Q: What does r2SCAN+rVV10 and r2SCAN give for ScInTe3 [Cmc21]?
A: The elastic constant (C44) is 5.2 GPa, the elastic constant (C55) is 20.5 GPa and the elastic constant (C66) is 14.0 GPa.

Q: What does r2SCAN+rVV10 give for ordered Mg0.5Hg0.5Se [Cm]?
A: The mean on site force constant (Mg) is 97 N/m, the mean on site force constant (Hg) is 69 N/m and the mean on site force constant (Se) is 111 N/m.

Q: What does r2SCAN+rVV10 and r2SCAN give for SnPO3F [P21/c]?
A: The strongest Raman line is 247 cm-1, the strongest Raman line percent of area is 27, the strongest Raman line efficiency is 110 ×10⁻⁹ per cm per sr, the total Raman efficiency is 410 ×10⁻⁹ per cm per sr and the mean electronic permittivity is 3.11.

Task: estimate the HSE06 result for Hf2Y2O5S2 [I4/mmm].
Answer: electronic permittivity 4.56, refractive index 2.14, birefringence 0.059, reflectance below the gap 0.131 and electronic polarisability 23.5 Å³ per formula unit

Q: What does r²SCAN give for Al4CdAs4S [R3m]?
A: The electron Frohlich coupling is 0.366, the electron polaron binding is 15 meV, the electron polaron mass is 0.37 m_e, the hole Frohlich coupling is 0.533, the hole polaron binding is 22 meV and the hole polaron mass is 1.0 m_e.

Q: What does r²SCAN give for YSnF7 [P21]?
A: The electronic permittivity is 2.16, the ionic permittivity is 4.17, the refractive index is 1.47, the birefringence is 0.011, the reflectance below the gap is 0.036 and the electronic polarisability is 8.92 Å³ per formula unit.

Q: What does r²SCAN give for MoYN3 [Pmc21] (at 300 K)?
A: The lattice thermal conductivity is 6.6 W/(m K), the isotopically pure lattice thermal conductivity is 6.6 W/(m K), the lattice thermal conductivity in 100 nm grains is 4.7 W/(m K), the lattice thermal diffusivity is 2.8 mm²/s, the isochoric heat capacity is 2.36 MJ/(m³ K) and the heat capacity weighted anharmonic linewidth percent of frequency is 2.0.

Task: estimate the r²SCAN result for double perovskite ReCdBa2O6 (remark: has imaginary modes; without LO-TO splitting).
Answer: highest zone-center phonon 818 cm⁻¹

Q: What does r2SCAN+U give for tavorite-type LiCoSO4F (at 600 K)?
A: The median free path (heat carriers) is 7.7 nm, the median speed (heat carriers) is 2.9 km/s and the median lifetime (heat carriers) is 2.5 ps.

Task: estimate the HSE06 + spin-orbit coupling result for p-type carriers in GaCa2GeN [P21/m].
Answer: highest power factor over relaxation time (with a coefficient of at least 100 microvolt per K, 600 K) 20 ×10¹⁰ W/(m K² s)

Task: estimate the r²SCAN result for PdCa2O4 [Pbam].
Answer: static dielectric constant 12.3

Task: estimate the r2SCAN+U+rVV10 result for FeKH4P4O14 [P-1].
Answer: rms displacement at 298 K (K, a) 0.162 Å, rms displacement at 298 K (K, b) 0.116 Å, rms displacement at 298 K (K, c) 0.148 Å, rms displacement at 298 K (Fe, a) 0.080 Å, rms displacement at 298 K (Fe, b) 0.090 Å and rms displacement at 298 K (Fe, c) 0.087 Å

Task: estimate the r²SCAN result for ZrMg2N2 [P-3m1].
Answer: superconducting temperature at other mu star (0.10) 0.49 K and superconducting temperature at other mu star (0.16) 0.00 K

Q: What does r²SCAN give for Ga5Ni [I4/mcm]?
A: The rms displacement at 298 K (Ni, c) is 0.082 Å, the rms displacement at 298 K (Ni, perpendicular to c) is 0.085 Å, the rms displacement at 298 K (Ga, c) is 0.101 Å and the rms displacement at 298 K (Ga, perpendicular to c) is 0.109 Å.

Task: estimate the r2SCAN+rVV10 result for Sr5BaS6 [C2/m] (at 600 K).
Answer: lattice thermal conductivity (a) 3.2 W/(m K), lattice thermal conductivity (b) 3.1 W/(m K) and lattice thermal conductivity (c) 3.4 W/(m K)

Task: estimate the r²SCAN result for W2CuYO8 [P2/c].
Answer: highest phonon frequency 889 cm-1, highest longitudinal phonon frequency at gamma 889 cm-1, mean phonon frequency 361 cm-1, Debye temperature of the mean phonon frequency 693 K, widest phonon gap 10 cm-1 and zero point energy 67.2 meV/atom

Q: What does r2SCAN+rVV10 give for BaO [P63/mmc] (at 300 K)?
A: The frequency below which heat is carried in 100 nm grains (50%) is 60 cm-1 and the frequency below which heat is carried in 100 nm grains (90%) is 184 cm-1.

Q: What does r²SCAN give for Er2Se3O9 [P-1] (at 300 K)?
A: The frequency below which heat is carried (50%) is 37 cm-1 and the frequency below which heat is carried (90%) is 109 cm-1.

Q: What does r²SCAN give for ZnMgGe2O6 [C2/c] (at 600 K)?
A: The lattice thermal conductivity (a) is 2.7 W/(m K), the lattice thermal conductivity (b) is 2.4 W/(m K) and the lattice thermal conductivity (c) is 3.4 W/(m K).

Q: What does r²SCAN give for Al3CuP2Se2 [P-4m2] (at 300 K)?
A: The median speed (heat carriers along the worst direction) is 2.8 km/s and the median lifetime (heat carriers along the worst direction) is 140 ps.

Q: What does HSE06 give for Be4Te3Se [P-4m2]?
A: The electronic permittivity is 6.53, the refractive index is 2.56, the birefringence is 0.000, the reflectance below the gap is 0.191 and the electronic polarisability is 26.3 Å³ per formula unit.

Task: estimate the r²SCAN result for La4FeOS6 [Cm] (at 300 K).
Answer: cubic forces at classical thermal displacements percent of harmonic 18, four phonon percent of heat carrying phonons scattering 15 and tunnelling percent of conductivity 33

Task: estimate the r²SCAN result for CaY2ZrO6 [R3] (remark: signs depend on the cell's orientation).
Answer: electrons' part of the Pockels coefficient (r11) -0.24 pm/V, electrons' part of the Pockels coefficient (r33) -0.05 pm/V, electrons' part of the Pockels coefficient (r13) -0.08 pm/V, electrons' part of the Pockels coefficient (r51) -0.09 pm/V, electrons' part of the Pockels coefficient (r41) 0.00 pm/V and electrons' part of the Pockels coefficient (r22) 0.07 pm/V

Task: estimate the r2SCAN+U result for SrNi2FeP3O12 [Imma].
Answer: highest mode slope 4.5 cm-1/GPa, highest mode Gruneisen parameter 0.49, least Gruneisen parameter of modes from 50 cm-1 -0.4 and bulk modulus 121 GPa